Simulation summary

| compound | case | functional | remark | quadrupole coupling C_Q of ¹⁷O [MHz] |
|---|---|---|---|---|
| InGaZnO4 in a low-density amorphous state at 4.75 g/cm³ | O atom (bonded to 1 In and 2 Zn at 1.90 to 2.08 Å), quenched sample no. 3, free of defects | r2SCAN with semicore states | such values missed their lab check; a learned potential made the glass | 3.95 |